Simulation summary

* rock-salt NbC (Fm$\bar{3}$m, no. 225), +3.6% [110]/[001] shear strain: r2SCAN DOS within ~0.2 eV of E$_{F}$ 0.354 states/eV per atom, average electron speed at the Fermi level 8.306 10⁵ m/s, strain energy E$_{s}$ 8.026 meV atom⁻¹, τ$_{shear}$ 6.485 GPa
* Cs$_{2}$SiCl$_{5}$I (I4mm, no. 107): PBEsol+D3 formation energy per atom -1.68 eV atom⁻¹